DFT results

gas-phase ion-pair formation e⁻ + Ru(allyl)Br(CO) → Ru(allyl)Br⁻ + CO⁺ + e⁻ by PBE0-D3(BJ)//ωB97X-D3(BJ) (remark: not checked against measurements) -> reaction threshold energy from thermochemistry at 0 K 14.41 eV
Ag_5 on clean Si(100)-p(2×2) with buckled dimers, most stable three-dimensional or standing geometry by r2SCAN+rVV10 -> r_min(Ag-Ag) within the cluster 2.66 Å, nearest-neighbour distance to surface Si 2.46 Å, sum of the Bader charges of the cluster atoms -0.02 e, Σm_Hirshfeld over the cluster atoms (spin only) 0.0 μ_B, cluster–substrate binding energy excluding the relaxation of the detached cluster (positive = bound) 8.46 eV